Computed values

| crystal | case | theory | remark | result |
|---|---|---|---|---|
| Cu3Au-type ScIr3 | r2SCAN-relaxed structure | DFT (PBEsol) | - | ballistic-limit conductance per cross-sectional area, current crossing the (001) plane 1.23 ×10¹⁵ S/m²; ballistic-limit conductance per cross-sectional area, current crossing the (110) plane 1.22 ×10¹⁵ S/m²; ballistic-limit conductance per cross-sectional area, current crossing the (111) plane 1.22 ×10¹⁵ S/m² |
| vapor-phase ligand metathesis of PtCl2(CO)2 with SiH2Cl2 giving PtHCl(CO)2 and SiHCl3 | - | transition-state theory with Eckart tunneling on PW6B95-D3(BJ)//ωB97X-D3(BJ) | not checked against measurements | log₁₀[k_∞(100 °C)/(cm³ molec⁻¹ s⁻¹)] -29.5; log₁₀[k_∞(200 °C)/(cm³ molec⁻¹ s⁻¹)] -26.5; log₁₀[k_∞(300 °C)/(cm³ molec⁻¹ s⁻¹)] -24.5; log₁₀[k_∞(400 °C)/(cm³ molec⁻¹ s⁻¹)] -23.1 |
| amorphous InGaZnO4 bearing 6.9 OH groups per square nanometer | surface Ga atom (bonded to 3 O, and to O of the adsorbate; 1.3 Å below the adsorbate-free surface's top heavy atom) beside intact adsorbed O3, adsorbate coverage of 0.86 per nm² | PBEsol ΔSCF on r2SCAN+rVV10 geometries | its lab check passed, but had no case like this; one small patch, and a learned potential made the glass; the surface is metastable, as it has a lower form; its calibration, in a metal, may not carry over; a bond of the surface opens | Ga 2p3/2 binding energy (referenced to the vacuum level of the adsorbate-free surface, calibrated to one measured line) 1121.94 eV |
| AlMe3 adsorbed on Si(111), with one OH on each top Si atom | coverage 0.87 per nm², intact | r2SCAN+rVV10 | not checked against measurements; an idealized termination | adsorption energy relative to half a TMA dimer in the gas phase -0.61 eV |
| unsupported 6-cation-layer Hf0.5Zr0.5O2 (110) slab cleaved from the tetragonal P42/nmc phase | indexed using lattice parameters 3.6, 3.6 and 5.2 Å, Hf planes alternating with Zr planes, 1 O-to-NH exchange(s) per 26 Å² on each of the two surfaces | r2SCAN+rVV10 | not checked against measurements; it may have no barrier to the lower form; only metastable | magnitude of the lateral cation–anion polar displacement at the film's mid-thickness 0.091 angstrom; out-of-plane cation–anion polar displacement magnitude δ_⊥ at the film center 0.000 angstrom |
| amorphous SiO2 surface bearing 4.1 OH groups per nm² | reaction [C2H3O2]* + Ru(tmm)(CO)3 → [C2H3O2]Ru(tmm)(CO)2* + CO (Ru(tmm)(CO)3 = tricarbonyl(trimethylenemethane)ruthenium) at a full inhibitor layer of acetic acid (bound by AcOH + OH* → C2H3O2* + H2O; 3.4 per nm²), 10 Pa gas pressure, 1.45 nm² cell | transition-state theory on r2SCAN+rVV10 | not checked against measurements; an unconfirmed saddle; one patch of a glass that a learned potential made; the slab has a lower form; with estimated vibrations | log10(net TOF / s⁻¹) at 150 °C, without competing reactions -16.9; log10(net TOF / s⁻¹) at 250 °C, without competing reactions -14.0; log10(net TOF / s⁻¹) at 350 °C, without competing reactions -12.0 |
| reaction SiCl* → Cl* + Si* on Si/Ti-terminated Ti5Si3(0001) | - | rev-vdW-DF2 | not checked against measurements; the program warned about an electronic state | ΔE_rxn (species adsorbed separately) -1.47 eV |
| bare (10-10) face of AlN | C atom (in C6H18HfN3; bonded to 3 H and N; C-N 1.48 Å; one of 5 alike) of the adsorbed product of the step Hf(NMe2)4 → Hf(NMe2)3* + NMe2*, adsorbate coverage of 1.08 per nm² | r2SCAN ΔSCF on r2SCAN+rVV10 geometries | its lab check passed, but had no case like this; the product may have lower forms | C 1s binding energy (referenced to the vacuum level of the adsorbate-free surface, calibrated to one measured line) 290.85 eV |